{"formula": "RbCrO₃Cl (10-1)", "sg": "P2₁/c", "case": "top layer Cl, then half a plane of O, Cr (out of CrO), Rb (out of RbO), O (out of RbO), O (out of CrO), Cl, half a plane of O and CrO", "xc": "r²SCAN", "surface energy γ [J/m2]": 0.14}
{"formula": "Mn₂Fe₂₁B₆ (111)", "sg": "Fm-3m", "case": "top layer 3 Fe, then 3 Fe and 3 B", "xc": "r²SCAN", "surface energy γ [J/m2]": 2.46}
{"formula": "Na₂S₂O₇ (100)", "sg": "P-1", "case": "top layer O, then NaO", "xc": "r²SCAN", "surface energy γ [J/m2]": 0.30}
{"formula": "TbAuIn (10-10)", "sg": "P-62m", "case": "top layer half a plane of TbAuIn, then In", "xc": "r²SCAN", "surface energy γ [J/m2]": 1.32}
{"formula": "BiRhS (210)", "sg": "P2₁3", "case": "top layer Rh, then Bi₂S₂", "xc": "r²SCAN", "surface energy γ [J/m2]": 0.99}
{"formula": "GaAlAsP", "sg": "R3m", "case": "(11-20) surface, ending in GaAlAsP over GaAlAsP", "xc": "r²SCAN", "surface energy γ [J/m2]": 0.85}
{"formula": "L12 Fe₃Ge (110)", "case": "top layer half a plane of Fe, then FeGe", "xc": "r²SCAN", "surface energy γ [J/m2]": 2.06}
{"formula": "FeGa5", "sg": "I4/mcm", "case": "(110) surface, ending in half a plane of Ga over Ga", "xc": "r²SCAN", "surface energy γ [J/m2]": 0.84}
{"formula": "Ag₆SiO₄(SO₄)", "sg": "I4₁/amd", "case": "(112) surface plane, top layer Ag, then AgO", "xc": "r²SCAN", "surface energy γ [J/m2]": 0.57}
{"formula": "Nb₂(PO₄)₃ (001)", "sg": "C2/c", "case": "top layer NbO₂, then O", "xc": "r²SCAN", "surface energy γ [J/m2]": 1.32}
{"formula": "PdAl", "sg": "P213", "case": "(110) surface, ending in Al over PdAl", "xc": "r²SCAN", "surface energy γ [J/m2]": 1.84}
{"formula": "Zr₄Fe₄Si₇ (210)", "sg": "I4/mmm", "case": "top layer ZrSi₂, then Si", "xc": "r²SCAN", "surface energy γ [J/m2]": 2.39}
{"formula": "BeB₂C₂ (231)", "sg": "Pmmn", "case": "top layer BeB₄, then BeC₄ and BeB₄", "xc": "r²SCAN", "surface energy γ [J/m2]": 2.65}
{"formula": "BaRh2Ge4S6", "sg": "Pbca", "case": "(100) surface, ending in S over Ge", "xc": "r²SCAN", "surface energy γ [J/m2]": 0.76}
{"formula": "Sc₄SiTe₃ (100)", "sg": "P2/c", "case": "top layer half a plane of Te, then 2 Sc", "xc": "r²SCAN", "surface energy γ [J/m2]": 0.90}
{"formula": "Ti₂Ni₂GaSb (001)", "sg": "I-42d", "case": "top layer half a plane of Ni, then Ti", "xc": "r²SCAN", "surface energy γ [J/m2]": 2.17}
{"formula": "La₃Pd₄ (14-50)", "sg": "R-3", "case": "top layer Pd, then La", "xc": "r²SCAN", "surface energy γ [J/m2]": 0.94}
{"formula": "CuBS2", "sg": "P21", "case": "(10-1) surface, ending in Cu over S", "xc": "r²SCAN", "surface energy γ [J/m2]": 0.45}
{"formula": "Hf₃Cu₄Si₄ (121)", "sg": "Immm", "case": "top layer Cu, then Si", "xc": "r²SCAN", "surface energy γ [J/m2]": 1.51}
{"formula": "Ba₆BiSe₄ (100)", "sg": "Cmcm", "case": "top layer 0.5 Bi (out of Ba₆BiSe₄), then Ba₆Bi₀.₅Se₄ (out of Ba₆BiSe₄) and Ba₆BiSe₄", "xc": "r2SCAN+rVV10", "surface energy γ [J/m2]": 0.80}
{"formula": "BaAu₂GeS₄ (010)", "sg": "C222₁", "case": "top layer Ba, then 2 S", "xc": "r²SCAN", "surface energy γ [J/m2]": 0.40}
{"formula": "C40 TiSi₂ (0001)", "sg": "P6₂22", "case": "top layer TiSi₂, then TiSi₂", "xc": "r²SCAN", "surface energy γ [J/m2]": 1.88}
{"formula": "LiTiO(PO₄)", "sg": "Pnma", "case": "(001) surface plane, top layer half a plane of O, then Ti, O, P, O, Li₂O₂, O, P, O, Ti and 4 O", "xc": "r²SCAN", "surface energy γ [J/m2]": 0.68}
{"formula": "C₇H₆NNaO₃S₂ (012)", "sg": "P2₁2₁2₁", "case": "top layer O (out of NaHOS), then H, H, H, NaHS (out of NaHOS) and HO", "xc": "r2SCAN+rVV10", "surface energy γ [J/m2]": 0.21}
{"formula": "CaZn2P2", "sg": "P-3m1", "case": "(10-11) surface, ending in Zn over P", "xc": "r²SCAN", "surface energy γ [J/m2]": 0.55}
{"formula": "Ag₂CdGeS₄ (110)", "sg": "Pmn2₁", "case": "top layer Cd, then S", "xc": "r²SCAN", "surface energy γ [J/m2]": 0.27}
{"formula": "MnNbO₄ (100)", "sg": "C2/m", "case": "top layer O, then Nb", "xc": "r2SCAN+U", "surface energy γ [J/m2]": 0.82}
{"formula": "wurtzite HgSe (21-30)", "case": "top layer HgSe, then HgSe", "xc": "r2SCAN+rVV10", "surface energy γ [J/m2]": 0.36}
{"formula": "YbCuSi (10-10)", "sg": "P6₃/mmc", "case": "top layer half a plane of Yb, then CuSi", "xc": "r²SCAN", "surface energy γ [J/m2]": 1.79}
{"formula": "Ba3MgRu2O9", "sg": "P63/mmc", "case": "(10-10) surface, ending in half a plane of Ba2Mg2 over O", "xc": "r²SCAN", "surface energy γ [J/m2]": 1.08}
{"formula": "BiAlS₃ (001)", "sg": "P2₁/c", "case": "top layer S, then Al", "xc": "r2SCAN+rVV10", "surface energy γ [J/m2]": 0.44}
{"formula": "LaMgNi4", "sg": "F-43m", "case": "(100) surface, ending in half a plane of La over 2 Ni", "xc": "r²SCAN", "surface energy γ [J/m2]": 1.45}